Simulation summary

Q: What does DD-PBE0 on HSE06 geometries give for a substitutional Ge impurity at the N site (Ge_N) in wurtzite GaN (charge +1, spin 1, about C3v symmetry, nucleus: Ga with 4 N at 1.94 to 1.97 Å, 3.69 Å from the atom with the most spin, mean of 6 alike) (remark: the isotropic part lacks core polarization)?
A: The ⁶⁹Ga isotropic hyperfine coupling is -4.07 MHz and the dipolar hyperfine coupling T(⁶⁹Ga) (A∥ = A_iso + 2T) is 0.24 MHz.